Simulation summary

orthorhombic Cs2SnI2Cl2 (space group Fmm2, No. 42) by r2SCAN → volume 44 Å³/atom
orthorhombic CoInCrS4 (space group Imma, No. 74) by r2SCAN → volume 19 Å³/atom